Computed values

We ran r2SCAN with HSE06 band edges on niobium incorporated on the zirconium sublattice (NbZr) in Sr$_2$Zr$_3$O$_8$ [C2/m] (4h site at (0, 0.26, 0.5)) (remark: further charges may be stable) and found that its E$_{CBM}$ - E(+1/0) is 1.14 eV and its E$_{CBM}$ - E(0/−1) is 0.63 eV.
We ran r2SCAN+rVV10 with HSE06 band edges on cubic BaS (100) on top of cubic PbTe (100) (remark: this method missed its lab check) and found that its conduction band offset E$_c$(BaS) − E$_c$(PbTe) is 0.96 eV.
When Mg$_3$Pd$_2$AuGa$_3$ [P-62m] is calculated with r2SCAN, the zz component of the Au electric-field-gradient tensor in its principal axis system is 20.8 ×10²¹ V/m², the η of the EFG at Au is 0.00, the size of the Au NMR quadrupolar coupling C$_Q$ is 276 MHz and the highest ν$_{NQR}$(Au) is 138 MHz.
When Sc2TiCu [P4/mmm] is calculated with r2SCAN, the universal anisotropy index (5G_V/G$_R$ + K$_V$/K$_R$ − 6) is 1.5.